Ba2Pt2In (space group Immm)
functional: r2SCAN
R(450 nm): 40 %
R(550 nm): 49 %
R(633 nm): 50 %
R(650 nm): 51 %

TiO2 (space group Pnma)
functional: r2SCAN shifted to the HSE06 gap
optical absorption edge at 1 μm⁻¹ (direct transitions only): 4.96 eV
calculated E_onset − E_g: 0.19 eV
optical absorption edge at 10 μm⁻¹ (direct transitions only): 5.08 eV
optical absorption coefficient for vertical transitions at a wavelength of 589 nm: 0.00 per μm
ideal PCE at 0.5 μm absorber thickness (direct transitions only): 0.0 %

Ag₂Au₃Zn₈ (space group C2/m, #12)
functional: r2SCAN
lightness (L*): 88
CIE a*: 3
CIELAB b*: 2
C*: 4

Rb₂CoBeH₆ (space group P-3m1, #164)
functional: r2SCAN
magnetic moment at the Co site: 0.74 Bohr magnetons

BaCaMg₂Ge₂ (space group P-3m1, #164)
functional: r2SCAN
interband threshold energy E_ib: 0.42 eV
total solar absorptance of an opaque surface: 55 %
T_vis of a 10 nm film: 25 %
width of the photon-energy range with hyperbolic dispersion: 0.00 eV
avg. Im ε_inter for λ from 800 to 2500 nm: 5.8

Tl2TiO3 (space group Pnma)
functional: r2SCAN
average QTAIM charge of Tl: 0.69 e
average QTAIM charge of Ti: 2.26 e
average QTAIM charge of O: -1.21 e

Sr3In2Si4 (space group C2/m)
functional: HSE06
calculated E_gap: 0.00 eV

C₁₄H₁₃NO₄S (space group P-1, #2)
functional: r2SCAN+rVV10
calculated minimum vertical gap between the valence and conduction bands: 3.42 eV

Ti6Al2O (space group P-3m1)
functional: r2SCAN
heat of formation: -0.92 eV atom⁻¹

CrTa₂Te₆ (space group P-1, #2)
functional: HSE06
calculated E_gap: 0.00 eV

MgPdGa (space group P-6m2)
functional: r2SCAN
Drude plasma frequency: 6.51 eV
square root of the mean-square Fermi velocity: 10.2 ×10⁵ m/s
figure of merit ρ_0λ: 12.1 ×10⁻¹⁶ Ω m²
lowest Drude plasma frequency: 4.96 eV
largest principal plasma frequency: 7.16 eV
resistivity scaling figure of merit ρλ for the best axis: 10.2 ×10⁻¹⁶ Ω m²

La₃EuZr₄O₁₄ (space group R-3m, #166)
functional: r2SCAN
nearest-neighbour Zr–O distance: 2.10 Å
nearest-neighbour Eu–O distance: 2.26 Å
nearest-neighbour La–O distance: 2.36 Å

NbV₂Pt₉ (space group P4/mmm, #123)
functional: r2SCAN
magnetic moment at the Nb site: 0.07 Bohr magnetons
magnetic moment at the V site: 1.86 Bohr magnetons

KPt₂Se₃ (space group R-3m, #166)
functional: r2SCAN+rVV10
average QTAIM atomic volume of K: 21.6 Å³
average QTAIM atomic volume of Pt: 21.5 Å³
average QTAIM atomic volume of Se: 28.2 Å³

UI₂Br₄ (space group P-1, #2)
functional: r2SCAN+rVV10
splitting of the top two valence bands: 0.19 eV

PbAl₂Ti₂O₈ (space group P-3, #147)
functional: r2SCAN
volume: 15.4 A^3/atom

WMoTeSe₃ (space group P-6m2, #187)
functional: r2SCAN+rVV10
11 component of the elastic stiffness tensor in Voigt notation: 180 GPa
12 component of the elastic stiffness tensor in Voigt notation: 40.3 GPa
13 component of the elastic stiffness tensor in Voigt notation: 11.2 GPa
33 component of the elastic stiffness tensor in Voigt notation: 47.3 GPa
44 component of the elastic stiffness tensor in Voigt notation: 16.2 GPa

Mo3Te2S4 (space group P3m1)
functional: r2SCAN+rVV10
interband ε_2 at 3 eV: 13
interband ε_2 at 5 eV: 12

K2BeSnCl6 (space group R3)
functional: r2SCAN+rVV10
calculated minimum vertical gap between the valence and conduction bands: 4.51 eV
calculated band gap with SOC: 4.36 eV

C₁₁H₁₇N₅O₅ (space group C2, #5)
functional: r2SCAN+rVV10
average QTAIM charge of C: 0.67 e
average QTAIM charge of H: 0.24 e
average QTAIM charge of O: -1.17 e
average QTAIM charge of N: -1.12 e

rock-salt TbSe (space group Fm-3m)
functional: r2SCAN
Drude plasma frequency: 6.71 eV
square root of the mean-square Fermi velocity: 9.30 ×10⁵ m/s
figure of merit ρ_0λ: 10.7 ×10⁻¹⁶ Ω m²

SrCaCo(PO4)2 (space group P-1)
functional: r2SCAN+U
maximum spin moment within an atomic sphere: 2.58 Bohr magnetons

La₃Rh₂ (space group R-3, #148)
functional: r2SCAN
5d orbital population per La atom (occupied states): 2.1
occupied La 5d band centre relative to E_F: -2.03 eV
4f orbital population per La atom (occupied states): 0.2
occupied La 4f band centre relative to E_F: -1.88 eV
4d orbital population per Rh atom (occupied states): 8.4
occupied Rh 4d band centre relative to E_F: -2.43 eV

LaYPt₂Ge₄ (space group Immm, #71)
functional: r2SCAN
La-site V_zz: 4.57 ×10²¹ V/m²
η of the EFG at La: 0.09
size of the La NMR quadrupolar coupling C_Q: 22.8 MHz
highest-frequency La NQR line: 4.87 MHz
Y-site V_zz: -2.21 ×10²¹ V/m²
η of the EFG at Y: 0.52